Calculated properties

| Formula | System | Functional | Remark | Result |
|---|---|---|---|---|
| fluorinated monoclinic HfO2(-111), with 18.3 F per nm² | ligand transfer F* + GaCl3 → Cl* + GaFCl2, which hands Cl to a top Hf atom (originally bonded to 5 F and 3 O), 1.31 nm² cell | transition-state theory on HSE06-D3(BJ)//r²SCAN+rVV10 | r2SCAN+rVV10 missed its lab check on barriers; a higher saddle may lie on the way; other bonds change too; the products lie above the transition state; the starting site has a lower form; the surface is metastable, as it has a lower form | log10 of the rate per vacant site in s⁻¹ for barrier crossing from the gas phase, 1 Torr and 150 °C 3.6; log10 of the rate per vacant site in s⁻¹ for barrier crossing from the gas phase, 1 Torr and 250 °C 3.1; log10 of the rate per vacant site in s⁻¹ for barrier crossing from the gas phase, 1 Torr and 350 °C 2.7; log10 of the rate constant (s⁻¹) from the adsorbed state at 150 °C 4.2; log10 of the rate constant (s⁻¹) from the adsorbed state at 250 °C 5.7; log10 of the rate constant (s⁻¹) from the adsorbed state at 350 °C 6.8 |
| 2×1-reconstructed silicon (001) surface passivated with hydrogen | reaction Ga(CH3)3(g) + H* → Ga(CH3)2* + CH4(g) (exchange with a surface group; the two bonds swap partners) at a surface Si atom, slab area 2.36 nm² per cell | transition-state theory on HSE06-D3(BJ)//r²SCAN+rVV10 with a CCSD(T) cluster correction | not checked against measurements | base-10 logarithm of the forward reaction rate (s⁻¹ per vacant site) for the gaseous reactant at 1 Torr and 400 °C -5.5; base-10 logarithm of the forward reaction rate (s⁻¹ per vacant site) for the gaseous reactant at 1 Torr and 600 °C -4.0; base-10 logarithm of the forward reaction rate (s⁻¹ per vacant site) for the gaseous reactant at 1 Torr and 800 °C -3.0; base-10 logarithm of the forward reaction rate (s⁻¹ per vacant site) for the gaseous reactant at 1 Torr and 1000 °C -2.2; log10 of the rate constant (s⁻¹) for reaction from the adsorbed state at 400 °C 2.2; log10 of the rate constant (s⁻¹) for reaction from the adsorbed state at 600 °C 4.4 |
| clean Si(001)-2×1 | reaction SbH3(g) → SbH2* + H* (dissociative adsorption; SbH2 goes to the Si atom and H to the Ge atom) at the two atoms of one dimer (bare Si and bare Ge), 2.36 nm² cell | transition-state theory on r²SCAN+rVV10 | this method missed its lab check on barriers; a lower path may exist | log₁₀ of the rate of crossing the barrier from the gas, per free site, in s⁻¹, at p = 1 Torr and T = 600 °C 4.4; log₁₀ of the rate of crossing the barrier from the gas, per free site, in s⁻¹, at p = 1 Torr and T = 800 °C 4.1; log₁₀ of the rate of crossing the barrier from the gas, per free site, in s⁻¹, at p = 1 Torr and T = 1000 °C 3.9; log10 of the rate constant in s⁻¹ from the adsorbed state at 400 °C 8.1; log10 of the rate constant in s⁻¹ from the adsorbed state at 600 °C 9.0; log10 of the rate constant in s⁻¹ from the adsorbed state at 800 °C 9.7 |
| β-Si3N4(0001) with 6.0 NH2 and 6.0 NH per nm² | reaction N-H* + WCl5 → N-WCl4* + HCl (first ligand exchange), 1.50 nm² cell | transition-state theory on RPBE//r²SCAN+rVV10 | r2SCAN+rVV10 missed its lab check on barriers; a lower path may exist | log₁₀ of the rate of crossing the barrier from the gas, per free site, in s⁻¹, at p = 1 Torr and T = 400 °C -6.5 |
| amorphous SiO2 with 4.1 F per nm² | etch step (*O)SiF3 + CH3F(g) → *OCH3 + SiF4(g) (CH3F breaking the last Si-O back bond; once the site has reacted with 1 HF), at the Si that starts bonded to F at 1.56, F at 1.57, F at 1.57 and O at 1.61 Å, whose 1.61 Å bond breaks, 1.45 nm² cell | transition-state theory on r²SCAN+rVV10 | this method missed its lab check on barriers; one patch of a glass that a learned potential made; one site of one small amorphous model; the surface is metastable, as it has a lower form | base-10 logarithm of the reaction rate in s⁻¹ per unoccupied site, starting from the gaseous reactant at 1 Torr and 25 °C -32.0; base-10 logarithm of the reaction rate in s⁻¹ per unoccupied site, starting from the gaseous reactant at 1 Torr and 250 °C -17.6; base-10 logarithm of the reaction rate in s⁻¹ per unoccupied site, starting from the gaseous reactant at 1 Torr and 600 °C -9.7; log10 of the rate constant in s⁻¹ for reaction from the adsorbed state at 25 °C -25.2; log10 of the rate constant in s⁻¹ for reaction from the adsorbed state at 250 °C -9.8 |
| MgF2(110) | ligand transfer F* + SiCl2(CH3)2 → Cl* + SiFCl(CH3)2, which hands Cl to a top Mg atom (originally bonded to 5 F), 1.58 nm^2 surface supercell | transition-state theory on rev-vdW-DF2//r²SCAN+rVV10 | r2SCAN+rVV10 missed its lab check on barriers | log10 of the rate per vacant site in s⁻¹ for barrier crossing from the gas phase, 1 Torr and 150 °C -0.4; log10 of the rate per vacant site in s⁻¹ for barrier crossing from the gas phase, 1 Torr and 250 °C -0.3; log10 of the rate per vacant site in s⁻¹ for barrier crossing from the gas phase, 1 Torr and 350 °C -0.1; log10 of the rate constant (s⁻¹) from the adsorbed state at 150 °C 1.7; log10 of the rate constant (s⁻¹) from the adsorbed state at 250 °C 3.7; log10 of the rate constant (s⁻¹) from the adsorbed state at 350 °C 5.0 |
| otherwise H-covered Si(001)-2×1, with one Sn atom in the nearest like top site that isn't bonded to the site | reaction SiHCl3(g) → SiHCl2* + Cl* (dissociative adsorption) at the two atoms of one dimer (bare Si and bare Si), 2.36 nm² cell | transition-state theory on rev-vdW-DF2//r²SCAN+rVV10 | r2SCAN+rVV10 missed its lab check on barriers | log₁₀ of the rate of crossing the barrier from the gas, per free site, in s⁻¹, at p = 1 Torr and T = 400 °C 2.0; log₁₀ of the rate of crossing the barrier from the gas, per free site, in s⁻¹, at p = 1 Torr and T = 600 °C 1.9; log₁₀ of the rate of crossing the barrier from the gas, per free site, in s⁻¹, at p = 1 Torr and T = 800 °C 1.9; log₁₀ of the rate of crossing the barrier from the gas, per free site, in s⁻¹, at p = 1 Torr and T = 1000 °C 1.9; log10 of the rate constant in s⁻¹ from the adsorbed state at 400 °C 10.4; log10 of the rate constant in s⁻¹ from the adsorbed state at 600 °C 10.7 |
| stepped 4H-SiC(000-1) surface with bilayer steps, H-terminated except at the reaction site | reaction Si2H6(g) → SiH3* + SiH3* (dissociative adsorption; SiH3 goes to the C atom and SiH3 to the Si atom) at an atom of a step's edge and a top atom bonded to it (bare Si and bare C), periodic surface cell, 2.62 nm² | transition-state theory on rev-vdW-DF2//r²SCAN+rVV10 | r2SCAN+rVV10 missed its lab check on barriers | log₁₀ of the rate of crossing the barrier from the gas, per free site, in s⁻¹, at p = 1 Torr and T = 1100 °C 2.8; log₁₀ of the rate of crossing the barrier from the gas, per free site, in s⁻¹, at p = 1 Torr and T = 1350 °C 2.6; log₁₀ of the rate of crossing the barrier from the gas, per free site, in s⁻¹, at p = 1 Torr and T = 1600 °C 2.5 |
| clean Ge(001)-(2×1) under −1.5% biaxial strain | reaction SiH2Cl2(g) → SiHCl2* + H* (dissociative adsorption) at the two atoms of one dimer (bare Ge and bare Ge), periodic surface cell, 2.48 nm² | transition-state theory on rev-vdW-DF2//r²SCAN+rVV10 | r2SCAN+rVV10 missed its lab check on barriers | log₁₀ of the rate of crossing the barrier from the gas, per free site, in s⁻¹, at p = 1 Torr and T = 300 °C -1.5; log₁₀ of the rate of crossing the barrier from the gas, per free site, in s⁻¹, at p = 1 Torr and T = 400 °C -1.1; log₁₀ of the rate of crossing the barrier from the gas, per free site, in s⁻¹, at p = 1 Torr and T = 500 °C -0.8; log10 of the rate constant in s⁻¹ from the adsorbed state at 300 °C 6.3; log10 of the rate constant in s⁻¹ from the adsorbed state at 400 °C 7.1; log10 of the rate constant in s⁻¹ from the adsorbed state at 500 °C 7.6 |
| bare (10-10) surface of GaN | etch step *Ga + *NH2 + HF(g) → *Ga-F + NH3(g) (HF turning NH2 into NH3; once the site has reacted with 2 HF), supercell cross-section 0.99 nm² | transition-state theory on rev-vdW-DF2//r²SCAN+rVV10 | not checked against measurements; the products lie above the transition state | base-10 logarithm of the reaction rate in s⁻¹ per unoccupied site, starting from the gaseous reactant at 1 Torr and 250 °C -3.7; base-10 logarithm of the reaction rate in s⁻¹ per unoccupied site, starting from the gaseous reactant at 1 Torr and 600 °C -0.9; log10 of the rate constant in s⁻¹ for reaction from the adsorbed state at 25 °C -11.8; log10 of the rate constant in s⁻¹ for reaction from the adsorbed state at 250 °C -0.9; log10 of the rate constant in s⁻¹ for reaction from the adsorbed state at 600 °C 4.9 |
| H-covered InP(001)-2×2 | reaction SiH4(g) + H* → SiH3* + H2(g) (exchange with a surface group; the molecule's H atom bonds to the surface group's H atom, and the rest of the molecule stays on the surface) at a surface P atom, one H on each dimer, 1.39 nm² cell | transition-state theory on rev-vdW-DF2//r²SCAN+rVV10 | not checked against measurements | log₁₀ of the rate of crossing the barrier from the gas, per free site, in s⁻¹, at p = 1 Torr and T = 400 °C -6.1; log₁₀ of the rate of crossing the barrier from the gas, per free site, in s⁻¹, at p = 1 Torr and T = 550 °C -4.4; log₁₀ of the rate of crossing the barrier from the gas, per free site, in s⁻¹, at p = 1 Torr and T = 700 °C -3.2; log10 of the rate constant in s⁻¹ from the adsorbed state at 400 °C 1.1; log10 of the rate constant in s⁻¹ from the adsorbed state at 550 °C 3.0 |
| HfF4(100) with one added HfF4 unit | ligand transfer F* + SiCl2(CH3)2 → Cl* + SiFCl(CH3)2, which hands Cl to the added Hf atom (originally bonded to 6 F), 1.52 nm² cell | transition-state theory on r²SCAN+rVV10 | this method missed its lab check on barriers | log10 of the rate per vacant site in s⁻¹ for barrier crossing from the gas phase, 1 Torr and 150 °C -0.7; log10 of the rate per vacant site in s⁻¹ for barrier crossing from the gas phase, 1 Torr and 250 °C -0.6; log10 of the rate per vacant site in s⁻¹ for barrier crossing from the gas phase, 1 Torr and 350 °C -0.5; log10 of the rate constant (s⁻¹) from the adsorbed state at 150 °C 4.3; log10 of the rate constant (s⁻¹) from the adsorbed state at 250 °C 5.7; log10 of the rate constant (s⁻¹) from the adsorbed state at 350 °C 6.7 |